With hybrid DFT (HSE06), we obtain for LaAuSi (lanthanum gold silicide) [P6₃/mmc, hexagonal] a D(E) averaged from about 0.2 eV below to about 0.2 eV above EF of 0.353 states/eV per atom. Calculations on SrHg2O3 [Immm] with DFT (r2SCAN) yield a D(E) averaged from about 0.2 eV below to about 0.2 eV above EF of 0.198 states/eV per atom. Calculations on MgScZr2 [Pmm2] with hybrid DFT (HSE06) yield a D(E) averaged from about 0.2 eV below to about 0.2 eV above EF of 0.620 states/eV per atom and a mean Fermi velocity ⟨vF⟩ of 3.000 10⁵ m/s. Calculations on NiAs-type TiS ((101̄0) plane strained biaxially by -2.4%, remaining dimensions unchanged) with DFT (r2SCAN) (remark: doubtful: the average over energy may be far from the value at the Fermi level itself, and can even change the other way) yield a D(E) averaged from about 0.2 eV below to about 0.2 eV above EF of 0.593 states/eV per atom. With DFT (LDA), we obtain for NbMoGe2 [P3m1] a D(E) averaged from about 0.2 eV below to about 0.2 eV above EF of 0.539 states/eV per atom. Calculations on Rb₂NaCdF₆ (rubidium sodium cadmium fluoride) [Fm3̄m, cubic] with DFT (PBEsol) (remark: doubtful: the average over energy may be far from the value at the Fermi level itself, and can even change the other way) yield a D(E) averaged from about 0.2 eV below to about 0.2 eV above EF of 0.833 states/eV per atom. With mBEEF, we obtain for Zr₃CN₂ [P3̄m1, trigonal] a D(E) averaged from about 0.2 eV below to about 0.2 eV above EF of 0.295 states/eV per atom. With DFT (PBEsol), we obtain for YCr₂Ga₂C (yttrium chromium gallium carbide) [P4/mmm, tetragonal] a D(E) averaged from about 0.2 eV below to about 0.2 eV above EF of 0.659 states/eV per atom, a spin polarisation near the Fermi level of 2.77 %, an arithmetic mean of the Voigt and Reuss shear moduli of 105.0 GPa, a Young's modulus (Voigt–Reuss–Hill average) of 257.9 GPa, an elastic modulus C11 of 362.6 GPa and an elastic modulus C12 of 69.20 GPa. With LAK, we obtain for ZrGaAl [P4/nmm] a D(E) averaged from about 0.2 eV below to about 0.2 eV above EF of 0.375 states/eV per atom. With DFT (LDA), we obtain for ordered ZrS₁.₅Te₀.₅ [P3m1, trigonal] ((0001) biaxial strain, ε = +0.5%) a D(E) averaged from about 0.2 eV below to about 0.2 eV above EF of 0.249 states/eV per atom. Calculations on intermetallic RuCo₃ [R3̄m, rhombohedral] with DFT (PBEsol) yield a D(E) averaged from about 0.2 eV below to about 0.2 eV above EF of 1.351 states/eV per atom, a mean Fermi velocity ⟨vF⟩ of 3.022 10⁵ m/s, a spin polarisation near the Fermi level of -34.06 % and a max. atomic spin moment ms of 1.674 Bohr magnetons. Calculations on Ti₂SSeTe₂ [Pm, monoclinic] with hybrid DFT (HSE06) yield a D(E) averaged from about 0.2 eV below to about 0.2 eV above EF of 0.209 states/eV per atom. With rVV10, we obtain for CuZnSb (copper zinc antimonide) [Cmcm, orthorhombic] (lattice parameters set to CuZnBi values) a D(E) averaged from about 0.2 eV below to about 0.2 eV above EF of 0.322 states/eV per atom. Calculations on intermetallic BaPt₂Li₄ [I4/mmm, tetragonal] (lattice parameters set to BaPt₂Au₄ values) with hybrid DFT (HSE06) yield a D(E) averaged from about 0.2 eV below to about 0.2 eV above EF of 0.443 states/eV per atom. Calculations on intermetallic Ta₄ZrRh [P4/mmm, tetragonal] with PBEsol+SOC yield a D(E) averaged from about 0.2 eV below to about 0.2 eV above EF of 1.013 states/eV per atom. With r2SCAN+rVV10, we obtain for CuO (copper oxide) [P4₂/mmc, tetragonal] ((100) biaxial strain, ε = +1.5%) a D(E) averaged from about 0.2 eV below to about 0.2 eV above EF of 0.561 states/eV per atom, a mean Fermi velocity ⟨vF⟩ of 2.922 10⁵ m/s, an energy relative to the unstrained structure of 4.365 meV per atom and an average in-plane stress (tensile positive) of 4.717 GPa. Calculations on CrB₂ (chromium boride) [R3̄m, rhombohedral] with hybrid DFT (HSE06) yield a D(E) averaged from about 0.2 eV below to about 0.2 eV above EF of 0.214 states/eV per atom. With DFT (LDA), we obtain for MgMoRuIr [F-43m] a D(E) averaged from about 0.2 eV below to about 0.2 eV above EF of 1.201 states/eV per atom, a mean Fermi velocity ⟨vF⟩ of 2.173 10⁵ m/s, an elastic modulus C11 of 237.6 GPa, an elastic modulus C12 of 260.6 GPa and an elastic modulus C44 of 101.0 GPa. With optB88-vdW, we obtain for TaAlPt3 [Cmcm] (on the lattice of TaAlRu3) a D(E) averaged from about 0.2 eV below to about 0.2 eV above EF of 0.432 states/eV per atom. Calculations on ordered Sr₀.₅Ca₁.₅Zn [P4/mmm, tetragonal] with HSE03+SOC yield a D(E) averaged from about 0.2 eV below to about 0.2 eV above EF of 0.697 states/eV per atom. With DFT (LDA), we obtain for intermetallic ZrAu₄ [I4/m, tetragonal] a D(E) averaged from about 0.2 eV below to about 0.2 eV above EF of 0.388 states/eV per atom. With DFT (r2SCAN), we obtain for BaIr [R-3m] a D(E) averaged from about 0.2 eV below to about 0.2 eV above EF of 1.329 states/eV per atom, a mean Fermi velocity ⟨vF⟩ of 2.866 10⁵ m/s, a Drude plasma energy ħω_p averaged over directions of 3.024 eV, a Drude ħω_p (ab-plane component) of 3.536 eV, a directionally averaged resistivity–mean free path product of 17.35 10⁻¹⁶ Ω m² and an in-plane ρ0 × λ (⊥ c) of 12.20 10⁻¹⁶ Ω m². Calculations on HfTaSi (hafnium tantalum silicide) [Ima2, orthorhombic] with hybrid DFT (HSE06) yield a D(E) averaged from about 0.2 eV below to about 0.2 eV above EF of 0.425 states/eV per atom. With LDA (VWN), we obtain for intermetallic Mg₂PdAg [P4/mmm, tetragonal] (remark: doubtful) a D(E) averaged from about 0.2 eV below to about 0.2 eV above EF of 0.343 states/eV per atom and a mean Fermi velocity ⟨vF⟩ of 8.840 10⁵ m/s.